Simulation summary

Formula & Space group & Functional & Average nearest-neighbor distance at the 11-coordinate Co site [Å] \\
\hline
cobalt digermanide & C2/m, No. 12 & GGA-PBEsol & 2.637 \\